{"compound": "tetragonal Ga3Ni12Nb", "space_group": "P4/mmm", "method": "r2SCAN meta-GGA", "shear modulus G [GPa]": 97, "modulus of elasticity [GPa]": 252}
{"compound": "monoclinic YSbS3", "space_group": "P21/c", "method": "r2SCAN+rVV10", "shear modulus G [GPa]": 15, "modulus of elasticity [GPa]": 37}
{"compound": "β-As2Te3", "method": "r2SCAN+rVV10", "shear modulus G [GPa]": 23, "modulus of elasticity [GPa]": 55}
{"compound": "Ag2CdSiS4", "space_group": "Pc", "method": "r2SCAN+rVV10", "shear modulus G [GPa]": 15, "modulus of elasticity [GPa]": 41}
{"compound": "triclinic V4O5F7", "space_group": "P1", "method": "r2SCAN+rVV10", "shear modulus G [GPa]": 52, "modulus of elasticity [GPa]": 109}
{"compound": "hexagonal Mo9K2Se9", "space_group": "P63/m", "method": "r2SCAN meta-GGA", "shear modulus G [GPa]": 16, "modulus of elasticity [GPa]": 39}
{"compound": "rutile RuO2", "method": "r2SCAN meta-GGA", "shear modulus G [GPa]": 109, "modulus of elasticity [GPa]": 288}
{"compound": "monoclinic Au5Ta", "space_group": "C2/m", "method": "r2SCAN meta-GGA", "shear modulus G [GPa]": 26, "modulus of elasticity [GPa]": 74}
{"compound": "tetragonal Ir4Ru5", "space_group": "I4/mmm", "method": "r2SCAN meta-GGA", "shear modulus G [GPa]": 238, "modulus of elasticity [GPa]": 584}
{"compound": "CuV5O12", "space_group": "C2", "method": "r2SCAN meta-GGA", "shear modulus G [GPa]": 32, "modulus of elasticity [GPa]": 84}
{"compound": "rhombohedral Cd5SeS4", "space_group": "R3m", "method": "r2SCAN+rVV10", "shear modulus G [GPa]": 16, "modulus of elasticity [GPa]": 43}
{"compound": "hexagonal In3Zr10Sb3", "space_group": "P-62m", "method": "r2SCAN meta-GGA", "shear modulus G [GPa]": 55, "modulus of elasticity [GPa]": 141}